Q: What does rev-vdW-DF2//r²SCAN+rVV10 give for the reaction MoCl5 → MoCl4* + Cl* at a full inhibitor layer of acetone (bound by acetone → C3H5O* + ½ H2; 3.4 per nm²), less one molecule per cell, on bare (100) face of TiN (simulation cell cross-section 1.78 nm²) (remark: not checked against measurements)?
A: The final-state energy with products adsorbed, relative to reactants at infinite separation is -2.84 eV.

Q: What does rev-vdW-DF2//r²SCAN+rVV10 give for the reaction Mo(CO)6 → Mo(CO)5* + CO* at a full inhibitor layer of (dimethylamino)dimethyl(octyl)silane (bound by SiMe2(nOct)(NMe2) → SiC12H28N* + ½ H2; 2.6 per nm²) on bare Mo(110) (1.54 nm² cell) (remark: not checked against measurements; other bonds change too; the inhibitors move aside, over an unknown barrier; the top may be a constrained point on the way into the layer)?
A: The E_TS relative to the separated reactants is 3.00 eV and the E_TS(inhibited) − E_TS(uninhibited), each at its best site is 7.63 eV.

Task: estimate the transition-state theory on rev-vdW-DF2//r²SCAN+rVV10 result for MoCl5 adsorbed on a full inhibitor layer of benzoic acid (bound by PhCOOH → C7H5O2* + ½ H2; 2.0 per nm²) on pristine W(110) (simulation cell cross-section 1.48 nm²) (remark: not checked against measurements; the inhibitors move aside, over an unknown barrier; with estimated vibrations).
Answer: Arrhenius activation energy E_a,des for desorption of the intact molecule, T = 400 °C 1.28 eV, log10 of the first-order rate constant for molecular desorption in s⁻¹ at 250 °C 5.3, log10 of the first-order rate constant for molecular desorption in s⁻¹ at 400 °C 8.1 and log10 of the first-order rate constant for molecular desorption in s⁻¹ at 550 °C 9.8

Task: estimate the rev-vdW-DF2//r²SCAN+rVV10 result for the reaction N-H* + RuO4 → N-RuO3(OH)* (with one of the surface's N pulled off it and onto the Ru in the product's settled form) on amino-functionalized HfO₂(001) (monoclinic phase, μ-NH₂ coverage 3.8/nm², μ-OH coverage 3.8/nm²) (simulation cell cross-section 1.06 nm²) (remark: r2SCAN+rVV10 missed its lab check on barriers; the slab has a lower form).
Answer: E_TS relative to the separated reactants 0.91 eV

Task: estimate the r²SCAN+rVV10 result for HfCl4 adsorbed on a full inhibitor layer of octylphosphonic acid (bound by OctPO3H2 → PC8H18O3* + ½ H2; 5.7 per nm²) on pristine Ru(0001) (simulation cell cross-section 1.57 nm²).
Answer: closest approach of the molecule's Hf to any inhibitor H atom 3.16 Å, z-position of the precursor Hf relative to the top heavy atom of the undisturbed layer 2.3 Å and Q_Bader(adsorbate) -0.03 e

Q: What does transition-state theory on optB88-vdW//r²SCAN+rVV10 give for the reaction [C6H6N]* + Si2Cl6 → Cl* + [C6H6N]Si(SiCl3)Cl2 at a full inhibitor layer of aniline (bound by aniline → C6H6N* + ½ H2; 5.4 per nm²), less one molecule per cell, on pristine Cu(111) (in-plane cell area 1.48 nm², pressure of the gas 10 Pa) (remark: not checked against measurements; a higher saddle may lie on the way; a lower path may exist; from a constrained structure, not a true saddle; the separated products may be too high; the top may be a constrained point on the way into the layer; with estimated vibrations)?
A: The log10 of the site-normalized net reaction rate in s⁻¹ at 250 °C, with competing channels neglected is -21.2, the log10 of the site-normalized net reaction rate in s⁻¹ at 400 °C, with competing channels neglected is -16.5 and the log10 of the site-normalized net reaction rate in s⁻¹ at 550 °C, with competing channels neglected is -13.5.

Q: What does transition-state theory on r²SCAN+rVV10 give for the reaction O-H* + MoCl5 → O-MoCl4* + HCl at a full inhibitor layer of aniline (bound by aniline + OH* → C6H6N* + H2O; 3.3 per nm²) on La₂O₃(0001) (hexagonal, hydroxylated, 10.0 OH/nm²) (in-plane cell area 1.20 nm², pressure of the gas 10 Pa) (remark: not checked against measurements; a surface atom is drawn up, over an unknown barrier; from a constrained structure, not a true saddle; the adsorbed precursor is ionized, so this holds only at about one per cell; the reference layer relaxed to a lower form; the slab has a lower form; the surface has many forms, and lower ones may exist; the true top may be higher; with estimated vibrations)?
A: The log10 of the pre-exponential factor for the reaction from the adsorbed state in s⁻¹ at 400 °C is 11.2 and the log10 of the rate constant from the adsorbed state in s⁻¹ at 400 °C is 2.7.

Task: estimate the transition-state theory on ωB97M-V//r²SCAN+rVV10 result for bis(ethylbenzene)molybdenum adsorbed on (101)-oriented α-cristobalite SiO₂ with single ≡Si–OH groups at a surface concentration of 4.9 nm⁻² (in-plane cell area 1.63 nm², pressure of the gas 10 Pa) (remark: not checked against measurements).
Answer: log10 θ_mol,eq (fractional, non-reactive) at 250 °C -4.4

Task: estimate the transition-state theory on HSE06-D3(BJ)//r²SCAN+rVV10 result for the reaction SnCl4 → SnCl3* + Cl* on dimerized Si(100)-(2×1) surface saturated with one H atom per dimer atom (in-plane cell area 1.18 nm², pressure of the gas 10 Pa) (remark: r2SCAN+rVV10 missed its lab check on sticking probabilities; an approximate top, which may be no true saddle; the product can fall back, so it assumes a further step that takes 1 s; with estimated vibrations).
Answer: log10 of the site-normalized net reaction rate in s⁻¹ at 150 °C, with competing channels neglected -8.7, log10 of the site-normalized net reaction rate in s⁻¹ at 250 °C, with competing channels neglected -6.9, log10 of the site-normalized net reaction rate in s⁻¹ at 350 °C, with competing channels neglected -5.7 and log10 of the site-normalized net reaction rate in s⁻¹ at 450 °C, with competing channels neglected -5.5

Task: estimate the ωB97M-V//r²SCAN+rVV10 result for H2 adsorbed on amorphous WO₃ with 4.1 OH/nm² (native-oxide model for W) after O-H* + MoOF₄ → O-MoOF₃* + HF (simulation cell cross-section 1.46 nm²) (remark: not checked against measurements; one patch of a glass that a learned potential made; the precursor's own reaction is doubtful).
Answer: molecular adsorption energy (negative if bound) -0.02 eV

Task: estimate the transition-state theory on optB88-vdW//r²SCAN+rVV10 result for the reaction C4H10O3P* + H2O → BuPO3H2 + OH* at a full inhibitor layer of butylphosphonic acid (bound by BuPO3H2 + OH* → PC4H10O3* + H2O; 5.4 per nm²) on amorphous Al2O3 with 7.2 OH per nm² (1.11 nm² cell, gas at 10 Pa) (remark: r2SCAN+rVV10 missed its lab check on layers' densities and losses; an upper limit; one patch of a glass that a learned potential made; the reference surface relaxed to a lower form; the slab has a lower form).
Answer: Arrhenius activation energy for reaction from the adsorbed state (250 °C) 0.84 eV, log10 of the rate constant from the adsorbed state in s⁻¹ at 250 °C 3.2 and log10 of the reaction probability per surface collision at 250 °C -11.1

Task: estimate the rev-vdW-DF2//r²SCAN+rVV10 result for the reaction aniline → C6H6N* + H* (by C-H scission, on the surface's metal atoms) on bare cubic TaN(100), distorted (simulation cell cross-section 1.54 nm²) (remark: not checked against measurements; a structure isn't fully relaxed; its electronic state is in doubt; the ideal slab's distortion is peculiar to this cell).
Answer: ΔE_rxn (separated reactants → adsorbed products, surface annealed) -2.14 eV